Calculated properties

According to r2SCAN, ordered Hf0.5Ti0.5Si2 (space group #38) has a shear modulus of 108 GPa, an E of 256 GPa, a lateral contraction ratio ν of 0.18, a crystal density of 6.17 g/cm3, a bulk modulus under hydrostatic loading of 131 GPa and a universal elastic anisotropy (A_U) of 0.33. At the r2SCAN level, intermetallic TmTi2Ga4 (space group #139) (remark: 4f moments left out) shows a normalized volume derivative of the magnetic moment, (V/M)(dM/dV) of 1.27 and a bulk modulus under hydrostatic loading of 103 GPa. At the r2SCAN level, intermetallic LaAu6In2 (space group #71) shows a mean atoms-in-molecules (AIM) basin volume for La of 21.2 Å3, a mean atoms-in-molecules (AIM) basin volume for Au of 23.4 Å3 and a mean atoms-in-molecules (AIM) basin volume for In of 18.5 Å3. According to r2SCAN, intermetallic BaIr6In12 (space group #166) has a DOS(E_F) (with SOC) of 0.35 per eV per atom. According to r2SCAN+rVV10, CsBiP2S6 (space group #4) has a Bi quadrupolar coupling constant C_Q (absolute value) of 129 MHz and a highest nuclear quadrupole resonance frequency of bismuth of 20.6 MHz. At the r2SCAN level, intermetallic ZrFeAl2 (space group #11) shows a Zr 4d PDOS at E_F (states/eV/Zr atom) of 0.42, a Fe 3d PDOS at E_F (states/eV/Fe atom) of 0.61 and an Al 3p PDOS at E_F (states/eV/Al atom) of 0.10. According to r2SCAN, Li4SmEr3Se8 (lithium samarium erbium selenide) (space group #166) has an electron effective mass m* of 0.48 m_0. According to r2SCAN, Ni5GeSi (space group P4/mmm) has a volume per atom of 11.5 Å³ per atom. At the r2SCAN+U shifted to the HSE06 gap level, NiV(BO3)2 (space group #2) shows a refractive index n (λ → ∞) of 2.11, an optical dielectric constant of 4.43, a n(589 nm) of 2.20, an optical birefringence (λ → ∞) of 0.105, a birefringence (λ = 589 nm) of 0.112 and an Abbe number of 13. According to r2SCAN, intermetallic Cr3RhIr2 (space group #74) has a principal EFG component V_zz at the Rh site of 3.51 ×10²¹ V/m² and a rhodium electric field gradient (EFG) asymmetry parameter of 0.00. According to r2SCAN+rVV10, SrBiCuSe3 (strontium bismuth copper selenide) (space group #11) has a principal EFG component V_zz at the Sr site of 1.55 ×10²¹ V/m², a strontium electric field gradient (EFG) asymmetry parameter of 0.29, a Sr quadrupolar coupling constant C_Q (absolute value) of 11.4 MHz, a highest nuclear quadrupole resonance frequency of strontium of 1.89 MHz, a principal EFG component V_zz at the Bi site of -12.4 ×10²¹ V/m² and a bismuth electric field gradient (EFG) asymmetry parameter of 0.24. At the r2SCAN level, the 189Os Mössbauer parameters of AcOsH5 (actinium osmium hydride) (space group #63) shows an osmium isomer shift δ_IS (rel. to Ir-189 source) of 0.54 mm/s.